Formula; Symmetry; System; Method; Result
alpha-Al2O3; R-3c; Ca on Al's site next to N on O's site, charge -1, spin 1/2, about C1 symmetry; PBEsol on HSE06 geometries; "net spin on all the Al atoms 0.01 electrons; net spin on all the Ca atoms 0.03 electrons; net spin on all the N atoms 0.79 electrons; net spin on all the O atoms 0.18 electrons"
w-aluminium nitride; -; complex of magnesium replacing aluminum and magnesium replacing aluminum, charge -1, spin 1/2, about Cs symmetry; PBEsol on HSE06 geometries; "net spin on all the Al atoms 0.01 electrons; net spin on all the Mg atoms 0.03 electrons; net spin on all the N atoms 0.96 electrons"